Calculated properties

PBEsol run on cubic VCoSi [F-43m] finished: hole conductivity effective mass (directional harmonic mean) = 0.668 mₑ